Q: What does EAM (force field) give for Co1 Ni1 Pt1 (space group P3m1, No. 156)?
A: The bulk modulus is 187 GPa.

Q: What does AM05 give for GaSb-I?
A: The bulk modulus is 50 GPa.
Experimentally, it has a bulk modulus of 57 GPa (zincblende).

Q: What does PET-OMAD-S (machine-learned potential) give for Ge1 Pd1 Pt1 Si1 (space group Pmn21, No. 31) (superlattice, 2/2 stacking)?
A: The bulk modulus is 159 GPa.

Task: estimate the SevenNet-0 (machine-learned potential) result for Co4 Fe1 Mn1 Ni2 (space group P3m1, No. 156) (superlattice, 1/1 stacking).
Answer: bulk modulus 208 GPa